| formula | symmetry | system | functional | remark | result | lab value |
|---|---|---|---|---|---|---|
| Hf2InSi2 | Immm, orthorhombic | - | SCAN | - | mean density of states in a window of roughly ±0.2 eV centred on E_F 0.359 states/eV per atom | - |
| Ba4CuAgAu2O8 | I4/mmm, tetragonal | 7.5 GPa | vdW-DF | doubtful: the average over energy may be far from the value at the Fermi level itself, and can even change the other way | mean density of states in a window of roughly ±0.4 eV centred on E_F 0.614 states/eV per atom | - |
| Li3CrO3H3 | R3, rhombohedral | at the lattice parameters of Li3MoO3H3 | DFT-r2SCAN | doubtful | harmonic average of the effective mass of holes over crystal directions 3.927 m₀ | - |
| Ca2NiPdO6 | R3, rhombohedral | - | DFT-r2SCAN | - | V/N 12 Å³ per atom | - |
| SnS | P4/nmm, tetragonal | Cmca starting structure | DFT (LDA) | doubtful: differences from other cells or methods may come from unequal k-meshes, smearings or other settings | calculated energy gap 0.2 eV | SnS (orthorhombic, Pnma): band gap 1.08 eV |
| Nb2S3Te | - | two-dimensional (2D) nanosheet | DFT-HSE06 | doubtful | vacuum work function 6.0 eV | - |
| MgAl2SiO6 | R-3 | - | DFT-r2SCAN | - | stiffness matrix element C13 75.51 GPa; stiffness matrix element C33 467.2 GPa; stiffness matrix element C44 114.3 GPa; Hill-averaged Poisson ratio 0.218; isotropic aggregate V_P 10.41 km s⁻¹; transverse sound velocity v_t of the polycrystalline aggregate 6.249 km s⁻¹ | - |
| Rb3SbF6 | R3, rhombohedral | +2% biaxial strain parallel to (0001) | DFT-r2SCAN | - | strain energy 2.451 meV per atom; direction-averaged in-plane stress σ_ip (positive for tension) 1.190 GPa | - |
| Zn2Cd2S2SeTe | C2 | - | PBEsol+D3(BJ) | - | calculated energy gap 1.0 eV | - |
| Fe5CoNi | R3m, rhombohedral | - | DFT-PBEsol | doubtful: the cells may be in different spin or electronic states, so their differences needn't come from the stated change | V/N 10 Å³ per atom | - |
| Mg3RuAu2 | P4/mmm | - | DFT-PBEsol | - | heat of formation -0.3 eV/atom | - |
| Si2CSn | Ama2, orthorhombic | - | DFT-HSE06 | - | calculated energy gap 0.0 eV | - |